Computed values

Formula; Space group; Case; Functional; ⁶⁹Ga nuclear quadrupole coupling eQV_zz/h [MHz]; Spin density integrated over the atom's Voronoi cell [electrons]
GaN; -; Na_Ga, charge -1, spin 1/2, about Cs symmetry, nucleus: Ga with 4 N at 1.93 to 1.95 Å, 1.95 Å from the atom with the most spin; DD-PBE0 on HSE06 geometries; 16.3; -0.004
β-Ga2O3; C2/m; Na on Ga's site, charge -1, spin 1/2, on the Ga site with 6 O at a mean 2.00 Å, about C1 symmetry, nucleus: Ga with 6 O at 1.94 to 2.07 Å, 4.45 Å from the atom with the most spin; r²SCAN on HSE06 geometries; 11.9; 0.001